Computed values

With DFT-PBEsol, we obtain for GaPO4 (I-4) a bulk modulus of 24 GPa.

Calculations on Rh2InSn (P4/mmm) with PET-OMAD-S (machine-learned potential) yield a bulk modulus of 159 GPa.

With DFT-PBEsol, we obtain for VMoC (P31m) a bulk modulus of 292 GPa.

Calculations on Y2CS (R3m) with PET-OMAD-S (machine-learned potential) yield a bulk modulus of 102 GPa.

With MACE-MPA-0 (machine-learned potential), we obtain for PbSn3Te2Se2 (Cmmm) a bulk modulus of 40 GPa.

Calculations on K2Tl3InBr6 (C2) with DFT-PBEsol yield a bulk modulus of 19 GPa.

Calculations on CoAl2 (P4/mmm) with SG4 yield a bulk modulus of 132 GPa.

With DFT-PBEsol, we obtain for Al3SbAs2 (I-4m2) a bulk modulus of 65 GPa.